Simulation summary

r2SCAN+rVV10 with HSE06 band edges gives a Se vacancy defect in Ag2SnSeS2 (space group Cmc21) (defect formation energy minimized over growth conditions) (remark: further charges may be stable) a formation energy E_f of the defect with charge 0 for a Fermi level at the top of the valence band of 1.57 eV, a formation energy E_f of the defect with charge -1 for a Fermi level at the top of the valence band of 2.40 eV and a formation energy E_f of the defect with charge -2 for a Fermi level at the top of the valence band of 3.48 eV.

r2SCAN with HSE06 band edges predicts that Ga on Cu's site in Cu2Ga2Se3S (space group C2) (in the growth that favours it most) (remark: further charges may be stable) has a formation energy E_f of the defect with charge +2 for a Fermi level at the top of the valence band of -0.30 eV and a formation energy E_f of the defect with charge 0 for a Fermi level at the top of the valence band of 2.01 eV.

r2SCAN with HSE06 band edges gives interstitial H in Ruddlesden-Popper Ba2SnO4 (space group I4/mmm) (in the growth that favours it most) a formation energy E_f of the defect with charge +1 for a Fermi level at the top of the valence band of -1.57 eV and a formation energy E_f of the defect with charge -1 for a Fermi level at the top of the valence band of 5.29 eV.

r2SCAN with HSE06 band edges gives antisite Se on the Zn sublattice in MgZn2Se3 (space group Cc) (4a site, fractional coordinates 0.0, 0.42, 0.0, growth limit where the defect forms most readily) a formation energy E_f of the defect with charge +2 for a Fermi level at the top of the valence band of 0.77 eV, a formation energy E_f of the defect with charge +1 for a Fermi level at the top of the valence band of 1.09 eV, a formation energy E_f of the defect with charge 0 for a Fermi level at the top of the valence band of 1.79 eV, a formation energy E_f of the defect with charge -1 for a Fermi level at the top of the valence band of 3.69 eV and a formation energy E_f of the defect with charge -2 for a Fermi level at the top of the valence band of 5.68 eV.

r2SCAN with HSE06 band edges gives Zr on Sc's site in ScAlO3 perovskite (space group Pnma) (in the growth that favours it most) (remark: further charges may be stable) a formation energy E_f of the defect with charge +1 for a Fermi level at the top of the valence band of -4.16 eV, a formation energy E_f of the defect with charge 0 for a Fermi level at the top of the valence band of 1.45 eV and a formation energy E_f of the defect with charge -1 for a Fermi level at the top of the valence band of 8.87 eV.

r2SCAN with HSE06 band edges gives Cl on O's site in TiO2(B) (space group C2/m) (site 4i at 0.13 0 0.5, in the growth that favours it most) (remark: further charges may be stable) a formation energy E_f of the defect with charge +1 for a Fermi level at the top of the valence band of -2.68 eV and a formation energy E_f of the defect with charge 0 for a Fermi level at the top of the valence band of 1.25 eV.

r2SCAN with HSE06 band edges predicts that O vacancy in Ni2Sc2O7 (space group Fd-3m) (site 48f at 0.34 0.12 0.12, in equilibrium with the phases into which the crystal would decompose) has a formation energy E_f of the defect with charge +2 for a Fermi level at the top of the valence band of -0.99 eV, a formation energy E_f of the defect with charge +1 for a Fermi level at the top of the valence band of -0.03 eV and a formation energy E_f of the defect with charge 0 for a Fermi level at the top of the valence band of 1.07 eV.

r2SCAN with HSE06 band edges predicts that a Ni dopant on a Zn site in KZn4P3 (space group R-3m) (6c position, (x, y, z) = (0, 0, 0.2), growth chemical potentials minimizing the defect's E_form) has a formation energy E_f of the defect with charge 0 for a Fermi level at the top of the valence band of 1.24 eV, a formation energy E_f of the defect with charge -1 for a Fermi level at the top of the valence band of 1.31 eV and a formation energy E_f of the defect with charge -2 for a Fermi level at the top of the valence band of 2.14 eV.

r2SCAN with HSE06 band edges predicts that a Mg dopant on a Lu site in Lu3Ga5O12 garnet (defect formation energy minimized over growth conditions) (remark: further charges may be stable) has a formation energy E_f of the defect with charge +1 for a Fermi level at the top of the valence band of 3.09 eV, a formation energy E_f of the defect with charge 0 for a Fermi level at the top of the valence band of 2.53 eV and a formation energy E_f of the defect with charge -1 for a Fermi level at the top of the valence band of 3.78 eV.

r2SCAN with HSE06 band edges gives a La dopant on a Ca site in double perovskite tricalcium tungstate (Wyckoff site 4e at 0.23, 0.06, 0.74, growth conditions giving the lowest defect formation energy) (remark: further charges may be stable) a formation energy E_f of the defect with charge +1 for a Fermi level at the top of the valence band of -3.65 eV and a formation energy E_f of the defect with charge 0 for a Fermi level at the top of the valence band of 0.29 eV.

r2SCAN with HSE06 band edges gives a C dopant on a N site in thorium nitride fluoride (space group R-3m) (defect formation energy minimized over growth conditions) a formation energy E_f of the defect with charge 0 for a Fermi level at the top of the valence band of 1.71 eV and a formation energy E_f of the defect with charge -1 for a Fermi level at the top of the valence band of 2.58 eV.

r2SCAN with HSE06 band edges gives a Si dopant on a B site in YMoB4 (space group Pbam) (Wyckoff position 4h (0.21, 0.81, 0.5), at the chemical potential limit most favourable to the defect) a formation energy E_f of the defect with charge +1 for a Fermi level at the top of the valence band of 0.60 eV and a formation energy E_f of the defect with charge 0 for a Fermi level at the top of the valence band of 1.12 eV.

r2SCAN with HSE06 band edges gives antisite Sr on the Ba sublattice in BaSr4Au2O8 (space group I4/mmm) (defect formation energy minimized over growth conditions) (remark: Its formation energy is below zero at every Fermi level, so either the crystal takes up this defect in bulk, or a competing phase that would limit it isn't listed) a formation energy E_f of the defect with charge 0 for a Fermi level at the top of the valence band of -0.11 eV.

r2SCAN with HSE06 band edges predicts that P on Si's site in MgAl2SiN4 (space group I-42m) (in the growth that favours it most) has a formation energy E_f of the defect with charge +1 for a Fermi level at the top of the valence band of -3.03 eV and a formation energy E_f of the defect with charge 0 for a Fermi level at the top of the valence band of 1.37 eV.

r2SCAN+rVV10 with HSE06 band edges gives a Li dopant on a Hg site in HgCd2Te2Se (space group Cmc21) (defect formation energy minimized over growth conditions) a formation energy E_f of the defect with charge 0 for a Fermi level at the top of the valence band of 0.74 eV and a formation energy E_f of the defect with charge -1 for a Fermi level at the top of the valence band of 0.76 eV.

r2SCAN with HSE06 band edges gives antisite Pt on the Ba sublattice in BaSm2PtO5 (space group P4/mbm) (defect formation energy minimized over growth conditions) a formation energy E_f of the defect with charge +2 for a Fermi level at the top of the valence band of 2.67 eV, a formation energy E_f of the defect with charge +1 for a Fermi level at the top of the valence band of 3.08 eV, a formation energy E_f of the defect with charge 0 for a Fermi level at the top of the valence band of 3.88 eV, a formation energy E_f of the defect with charge -1 for a Fermi level at the top of the valence band of 4.99 eV and a formation energy E_f of the defect with charge -2 for a Fermi level at the top of the valence band of 7.13 eV.

r2SCAN with HSE06 band edges gives a Mg vacancy defect in Mg2ZnO3 (space group P-3m1) (defect formation energy minimized over growth conditions) a formation energy E_f of the defect with charge +2 for a Fermi level at the top of the valence band of 3.41 eV, a formation energy E_f of the defect with charge -1 for a Fermi level at the top of the valence band of 4.73 eV and a formation energy E_f of the defect with charge -2 for a Fermi level at the top of the valence band of 6.02 eV.

r2SCAN+rVV10 with HSE06 band edges predicts that Ni on Zn's site in Cd7ZnTe8 (space group F-43m) (in the growth that favours it most) has a formation energy E_f of the defect with charge +1 for a Fermi level at the top of the valence band of 0.68 eV, a formation energy E_f of the defect with charge 0 for a Fermi level at the top of the valence band of 0.74 eV, a formation energy E_f of the defect with charge -1 for a Fermi level at the top of the valence band of 1.86 eV and a formation energy E_f of the defect with charge -2 for a Fermi level at the top of the valence band of 3.92 eV.

r2SCAN+rVV10 with HSE06 band edges predicts that O on Sb's site in Ga7AlSb8 (space group F-43m) (site 16e at 0.37 0.37 0.37, in the growth that favours it most) (remark: further charges may be stable) has a formation energy E_f of the defect with charge +1 for a Fermi level at the top of the valence band of 3.94 eV, a formation energy E_f of the defect with charge 0 for a Fermi level at the top of the valence band of 4.26 eV and a formation energy E_f of the defect with charge -1 for a Fermi level at the top of the valence band of 4.41 eV.

r2SCAN with HSE06 band edges predicts that a F dopant on an O site in ordered Hf0.5Zr0.5O2 (space group Cmmm) (at (0.3, 0, 0), Wyckoff 4g, synthesis conditions most conducive to this defect) (remark: further charges may be stable) has a formation energy E_f of the defect with charge +1 for a Fermi level at the top of the valence band of -4.12 eV, a formation energy E_f of the defect with charge 0 for a Fermi level at the top of the valence band of 0.54 eV and a formation energy E_f of the defect with charge -1 for a Fermi level at the top of the valence band of 5.87 eV.

r2SCAN+rVV10 with HSE06 band edges gives an Al dopant on a Zr site in Zr3Sn2Se8 (space group C2/m) (2a site, fractional coordinates 0, 0, 0, growth limit where the defect forms most readily) a formation energy E_f of the defect with charge 0 for a Fermi level at the top of the valence band of 0.61 eV and a formation energy E_f of the defect with charge -1 for a Fermi level at the top of the valence band of 0.61 eV.

r2SCAN with HSE06 band edges gives a Tm dopant on a Zn site in wurtsalt ZnZrN2 (chemical potential limit: equilibrium with host decomposition phases) (remark: further charges may be stable) a formation energy E_f of the defect with charge +1 for a Fermi level at the top of the valence band of -0.25 eV.

r2SCAN+rVV10 with HSE06 band edges predicts that F on Te's site in Zn3BeTe4 (space group P-43m) (in the growth that favours it most) has a formation energy E_f of the defect with charge +1 for a Fermi level at the top of the valence band of 1.63 eV, a formation energy E_f of the defect with charge 0 for a Fermi level at the top of the valence band of 3.31 eV, a formation energy E_f of the defect with charge -1 for a Fermi level at the top of the valence band of 4.12 eV, a formation energy E_f of the defect with charge -2 for a Fermi level at the top of the valence band of 6.19 eV and a formation energy E_f of the defect with charge -3 for a Fermi level at the top of the valence band of 8.74 eV.

r2SCAN+rVV10 with HSE06 band edges predicts that a Zn vacancy defect in Zn2Sn2As3P (space group C2) (defect formation energy minimized over growth conditions) (remark: further charges may be stable) has a formation energy E_f of the defect with charge +1 for a Fermi level at the top of the valence band of 1.73 eV, a formation energy E_f of the defect with charge 0 for a Fermi level at the top of the valence band of 2.01 eV and a formation energy E_f of the defect with charge -2 for a Fermi level at the top of the valence band of 2.44 eV.